Calculated properties

Task: estimate the result of a mean-field microkinetic model on optB88-vdW//rev-vdW-DF2 (worse than guessing on published processes) for tungsten thermal ALD on the W(110) surface by alternating W(CO)6 and H2O pulses (doses: 10 Pa for 2 s then 100 Pa for 10 s, with 5 s purges) (remark: this model missed its lab check; the model has no sink for the precursor's carbon, so any that stays limits growth; saturation is unsure, as dense layers rebuild the surface; self-limited growth, with solid W17O47 favoured).
Answer: net number of W atoms deposited per unit area per cycle at 400 °C 0.89 atoms/nm²